AlGaO3 [R-3c] by MACE-MPA-0+D3(BJ) (machine-learned potential) → formation energy -2.58 eV per atom
Zr2HfBa3O9 [Cmmm] by DFT-PBE (remark: doubtful: it includes the strain energy of another functional's geometry) → formation energy -3.32 eV per atom
ordered PbS0.25Se0.5Te0.25 [Pmm2] by DFT-PBEsol → formation energy -0.46 eV per atom
SnHgS2 [Pm] by rVV10 → formation energy -0.36 eV per atom
ordered Sn0.25Ge0.75Se0.25S0.25Te0.5 [Pm] by PET-OMat-S (machine-learned potential) → formation energy -0.20 eV per atom
ordered Cd0.5Zn0.5S [P3m1] by DFT (r2SCAN) → formation energy -0.85 eV per atom
SnPbSe2Te, 2D slab by DFT (LDA) (remark: doubtful: it includes the strain energy of another functional's geometry) → formation energy -0.15 eV per atom
Al3NSb2 [P3m1] by MACE-MPA-0 (machine-learned potential) (remark: doubtful: it relaxed to a cell whose proportions differ from the given one's by over 8%) → formation energy -0.11 eV per atom